Compound; Symmetry; Functional; Remark; Energy of formation [eV/atom]; measured
ScGaAl3N5; Imm2, orthorhombic; GGA-PBEsol; -; -1.28; -
CuAgZnSnSe4; I-4; GGA-PBEsol; -; -0.33; -
HfTi3Ru2Pt2Sb4; C2, monoclinic; HSE; -; -0.97; -
SrCaMgAsP; Cmc21, orthorhombic; optB88-vdW; -; -1.26; -
Ni2PdGe; P4/mmm; N12; -; -0.40; -
PdPt3Ge4; Pm, monoclinic; GGA-PBEsol; -; -0.52; -
Cu2TeF6; P-31m, trigonal; rSCAN; doubtful: it includes the strain energy of another functional's geometry; -1.64; -
MgYAu2Hg2; P-3m1; AM05; -; -0.48; -
SrCd3O4; Pm-3m, cubic; MACE-MPA-0 (machine-learned potential); -; -1.55; -
Al4AsSb3; P-4m2, tetragonal; GGA-PBEsol; -; -0.17; -
AlB2-type manganese diboride; -; PET-OMat-S (machine-learned potential); -; -0.28; formation enthalpy -0.325 eV/atom (hexagonal, 298.15 K)
Sr2Mg2Zn3AgSi4; Cm; HSE; doubtful: it includes the strain energy of another functional's geometry; -0.23; -
Ba2Pd; I4/mmm, tetragonal; GGA-PBEsol; -; -0.34; -
Nb3GaC2; P63/mmc, hexagonal; r²SCAN+SOC; -; -0.68; -
Ru2CuAl3; P4/mmm, tetragonal; OFR2; -; -0.57; -
TiSnS2Se2; Pm, monoclinic; r²SCAN+D3(BJ); -; -0.91; -
YHfNi; P4/nmm; HSE; -; -0.33; -
Cs2KRbAu2P2; Pm, monoclinic; SevenNet-l3i5 (machine-learned potential); -; -0.48; -
W5TiAl2; P-4m2, tetragonal; mBEEF; -; -0.14; -
Pt6SiGe3; C2/m, monoclinic; GGA-PBEsol; -; -0.51; -
GaAlBSb3; Imm2, orthorhombic; GGA-PBEsol; -; 0.18; -
HRhS2; Pmn21, orthorhombic; r²SCAN+D3(BJ); -; -0.49; -
YGa3; Pm-3m, cubic; PET-OMAD-S (machine-learned potential); -; -0.58; -
CuSiAsO; R3m; HSE; -; -0.71; -